Simulation summary

| Crystal | Symmetry | Theory | Result |
|---|---|---|---|
| BaHfPt | No. 129 | DFT-r2SCAN | Ba 5d projected DOS at the Fermi level (states/eV per Ba atom) 1.11; Hf 5d projected DOS at the Fermi level (states/eV per Hf atom) 1.18; Pt 5d projected DOS at the Fermi level (states/eV per Pt atom) 0.16 |
| CuGaGe2Y2 | No. 25 | DFT-r2SCAN | Y 4d projected DOS at the Fermi level (states/eV per Y atom) 0.77; Cu 3d projected DOS at the Fermi level (states/eV per Cu atom) 0.098; Ga 4s projected DOS at the Fermi level (states/eV per Ga atom) 0.016; Ga 4p projected DOS at the Fermi level (states/eV per Ga atom) 0.15; Ge 4s projected DOS at the Fermi level (states/eV per Ge atom) 0.010; Ge 4p projected DOS at the Fermi level (states/eV per Ge atom) 0.12 |
| TiV2Ir5 | Pbam | DFT-r2SCAN | Ti 3d projected DOS at the Fermi level (states/eV per Ti atom) 0.86; V 3d projected DOS at the Fermi level (states/eV per V atom) 1.10; Ir 5d projected DOS at the Fermi level (states/eV per Ir atom) 0.39 |
| AuMn3Ti4 | No. 123 | DFT-r2SCAN | Ti 3d projected DOS at the Fermi level (states/eV per Ti atom) 0.56; Mn 3d projected DOS at the Fermi level (states/eV per Mn atom) 0.52; Au 5d projected DOS at the Fermi level (states/eV per Au atom) 0.14 |
| CuFe2Ti3 | No. 123 | DFT-r2SCAN | Ti 3d projected DOS at the Fermi level (states/eV per Ti atom) 0.77; Fe 3d projected DOS at the Fermi level (states/eV per Fe atom) 0.50; Cu 3d projected DOS at the Fermi level (states/eV per Cu atom) 0.22 |
| Ag3Ga8La3 | No. 71 | DFT-r2SCAN | La 5d projected DOS at the Fermi level (states/eV per La atom) 0.34; La 4f projected DOS at the Fermi level (states/eV per La atom) 0.068; Ag 4d projected DOS at the Fermi level (states/eV per Ag atom) 0.052; Ga 4s projected DOS at the Fermi level (states/eV per Ga atom) 0.039; Ga 4p projected DOS at the Fermi level (states/eV per Ga atom) 0.15 |
| Sn5Sb4Se | I4/mmm | r2SCAN+rVV10 | Sn 5s projected DOS at the Fermi level (states/eV per Sn atom) 0.12; Sn 5p projected DOS at the Fermi level (states/eV per Sn atom) 0.25; Sb 5s projected DOS at the Fermi level (states/eV per Sb atom) 0.032; Sb 5p projected DOS at the Fermi level (states/eV per Sb atom) 0.38; Se 4p projected DOS at the Fermi level (states/eV per Se atom) 0.17 |
| Bi2O8WY | No. 65 | DFT-r2SCAN | Y 4d projected DOS at the Fermi level (states/eV per Y atom) 0.041; Bi 6s projected DOS at the Fermi level (states/eV per Bi atom) 0.38; Bi 6p projected DOS at the Fermi level (states/eV per Bi atom) 0.035; W 5d projected DOS at the Fermi level (states/eV per W atom) 0.13; O 2p projected DOS at the Fermi level (states/eV per O atom) 0.30 |
| Fe2IrPt2 | No. 71 | DFT-r2SCAN | Fe 3d projected DOS at the Fermi level (states/eV per Fe atom) 0.65; Ir 5d projected DOS at the Fermi level (states/eV per Ir atom) 0.45; Pt 5d projected DOS at the Fermi level (states/eV per Pt atom) 0.39 |
| MnSn3 | No. 2 | DFT-r2SCAN | Mn 3d projected DOS at the Fermi level (states/eV per Mn atom) 0.55; Sn 5s projected DOS at the Fermi level (states/eV per Sn atom) 0.070; Sn 5p projected DOS at the Fermi level (states/eV per Sn atom) 0.35 |
| HfNi4Si4Zr2 | No. 71 | DFT-r2SCAN | Hf 5d projected DOS at the Fermi level (states/eV per Hf atom) 0.19; Zr 4d projected DOS at the Fermi level (states/eV per Zr atom) 0.29; Ni 3d projected DOS at the Fermi level (states/eV per Ni atom) 0.31; Si 3p projected DOS at the Fermi level (states/eV per Si atom) 0.13 |
| AgAu4Bi | No. 191 | DFT-r2SCAN | Ag 4d projected DOS at the Fermi level (states/eV per Ag atom) 0.046; Au 5d projected DOS at the Fermi level (states/eV per Au atom) 0.078; Bi 6s projected DOS at the Fermi level (states/eV per Bi atom) 0.036; Bi 6p projected DOS at the Fermi level (states/eV per Bi atom) 0.53 |
| Au3Pd12Sn | No. 123 | DFT-r2SCAN | Pd 4d projected DOS at the Fermi level (states/eV per Pd atom) 1.06; Au 5d projected DOS at the Fermi level (states/eV per Au atom) 0.17; Sn 5s projected DOS at the Fermi level (states/eV per Sn atom) 0.12; Sn 5p projected DOS at the Fermi level (states/eV per Sn atom) 0.25 |
| Ag4AuF | No. 123 | DFT-r2SCAN | Ag 4d projected DOS at the Fermi level (states/eV per Ag atom) 0.040; Au 5d projected DOS at the Fermi level (states/eV per Au atom) 0.072; F 2p projected DOS at the Fermi level (states/eV per F atom) 0.060 |
| Co2MnZn2 | No. 166 | DFT-r2SCAN | Mn 3d projected DOS at the Fermi level (states/eV per Mn atom) 0.33; Co 3d projected DOS at the Fermi level (states/eV per Co atom) 0.69; Zn 3d projected DOS at the Fermi level (states/eV per Zn atom) 0.017 |
| CrMnPt6 | No. 123 | DFT-r2SCAN | Cr 3d projected DOS at the Fermi level (states/eV per Cr atom) 2.38; Mn 3d projected DOS at the Fermi level (states/eV per Mn atom) 0.22; Pt 5d projected DOS at the Fermi level (states/eV per Pt atom) 0.99 |
| Cu7GaZn4 | No. 2 | DFT-r2SCAN | Cu 3d projected DOS at the Fermi level (states/eV per Cu atom) 0.082; Zn 3d projected DOS at the Fermi level (states/eV per Zn atom) 0.009; Ga 4s projected DOS at the Fermi level (states/eV per Ga atom) 0.078; Ga 4p projected DOS at the Fermi level (states/eV per Ga atom) 0.39 |
| AgCu4Sn | No. 216 | DFT-r2SCAN | Cu 3d projected DOS at the Fermi level (states/eV per Cu atom) 0.13; Ag 4d projected DOS at the Fermi level (states/eV per Ag atom) 0.082; Sn 5s projected DOS at the Fermi level (states/eV per Sn atom) 0.070; Sn 5p projected DOS at the Fermi level (states/eV per Sn atom) 0.83 |
| Sr3PdSn3Ge2 | P-62m | DFT-r2SCAN | Sr 4d projected DOS at the Fermi level (states/eV per Sr atom) 0.21; Pd 4d projected DOS at the Fermi level (states/eV per Pd atom) 0.33; Sn 5s projected DOS at the Fermi level (states/eV per Sn atom) 0.10; Sn 5p projected DOS at the Fermi level (states/eV per Sn atom) 0.33; Ge 4s projected DOS at the Fermi level (states/eV per Ge atom) 0.055; Ge 4p projected DOS at the Fermi level (states/eV per Ge atom) 0.33 |
| GaZnZr4 | No. 124 | DFT-r2SCAN | Zr 4d projected DOS at the Fermi level (states/eV per Zr atom) 1.16; Zn 3d projected DOS at the Fermi level (states/eV per Zn atom) 0.017; Ga 4s projected DOS at the Fermi level (states/eV per Ga atom) 0.059; Ga 4p projected DOS at the Fermi level (states/eV per Ga atom) 0.35 |
| CrMg6O8Zn | No. 123 | r2SCAN+U | Zn 3d projected DOS at the Fermi level (states/eV per Zn atom) 0.00; Cr 3d projected DOS at the Fermi level (states/eV per Cr atom) 0.60; O 2p projected DOS at the Fermi level (states/eV per O atom) 0.020 |
| La6MgCo3 | Cmc21 | DFT-r2SCAN | La 5d projected DOS at the Fermi level (states/eV per La atom) 0.74; La 4f projected DOS at the Fermi level (states/eV per La atom) 0.074; Co 3d projected DOS at the Fermi level (states/eV per Co atom) 0.49 |
| GeS6Ta3 | No. 193 | DFT-r2SCAN | Ge 4s projected DOS at the Fermi level (states/eV per Ge atom) 0.011; Ge 4p projected DOS at the Fermi level (states/eV per Ge atom) 0.091; Ta 5d projected DOS at the Fermi level (states/eV per Ta atom) 0.62; S 3p projected DOS at the Fermi level (states/eV per S atom) 0.068 |
| Ba2CuAuN | P4/mmm | r2SCAN+rVV10 | Ba 5d projected DOS at the Fermi level (states/eV per Ba atom) 0.72; Cu 3d projected DOS at the Fermi level (states/eV per Cu atom) 0.28; Au 5d projected DOS at the Fermi level (states/eV per Au atom) 0.033; N 2p projected DOS at the Fermi level (states/eV per N atom) 0.60 |